Task: estimate the GGA-PBEsol result for cubic Cu₃V (Pm3̄m, cubic) (remark: doubtful).
Answer: shear modulus (VRH average) 51.32 GPa, Hill Young's modulus E_H 138.6 GPa, Poisson's ratio (Voigt–Reuss–Hill average) 0.350, speed of sound (longitudinal, polycrystalline) 5.229 km/s, polycrystalline shear wave velocity 2.509 km/s and Θ_D (elastic) 363.8 K